DFT results

compound & space group & method & remark & formation energy from the elements [eV per atom] \\
\hline
rhombohedral ordered AlSb0.75As0.25 & R-3m & r2SCAN+rVV10 & - & -0.03 \\
orthorhombic ordered Ac2NOBr0.5Cl0.5 & C222 & DFT (PBEsol) & - & -2.33 \\
chalcopyrite beryllium silicon nitride & - & TPSS & - & -1.30 \\
cubic La3SnO (lanthanum tin oxide) & Pm-3m & DFT (LDA) & - & -1.64 \\
tetragonal CuHg2AlS4 (copper mercury aluminum sulfide) & I-42m & MACE-MPA-0 (machine-learned potential) & - & -0.46 \\
trigonal TaNb2RuN4 (tantalum niobium ruthenium nitride) & P3m1 & hybrid DFT (HSE06) & doubtful: it includes the strain energy of another functional's geometry & -0.62 \\
orthorhombic intermetallic ScAlGa & Cmcm & r2SCAN-L & - & -0.52 \\
triclinic ordered Ge2Te0.5Se0.5S2 & P1 & DFT (r2SCAN) & - & -0.20 \\
hexagonal intermetallic Ba2CuZnAl2 & P-6m2 & DFT (r2SCAN) & - & -0.13 \\
trigonal Hf2TiNbN4 (hafnium titanium niobium nitride) & P3m1 & r2SCAN+rVV10 & - & -1.80 \\
cubic intermetallic Au3Zn & Pm-3m & DFT (PBEsol) & - & -0.13 \\
Sc2In2C & R-3m & DFT (LDA) & doubtful: it includes the strain energy of another functional's geometry & -0.50 \\